We ran PBEsol on the band of the antisymmetric Si-Cl stretch of Cl bonded to Si (one mode per cell) at the reacting site after the step SiH2Cl2(g) → SiHCl2* + H* (at neighbouring atoms of two dimers in one row (bare Ge and bare Ge)) on clean Si(001)-2×1 (2.4 nm² cell) (remark: not checked against measurements; the product may have lower forms; rough, from few k-points) and found that its infrared intensity (per cell, summed over both in-plane directions) is 99 km/mol.
When the band of the scissor of SiH2 bonded to two O (one mode per cell) at the reacting site after the step O-H* + O-SiH3* → (O)2SiH2* + H2 (earlier: SiH3(NiPr2) binds at O-H and loses NiPr2 as HNiPr2) on amorphous SiO2 with 4.1 OH per nm² (1.5 nm² cell) is calculated with rev-vdW-DF2 (remark: not checked against measurements; one small patch, and a learned potential made the glass; the product may have lower forms), the infrared intensity (per cell, field normal to the surface) is 100 km/mol.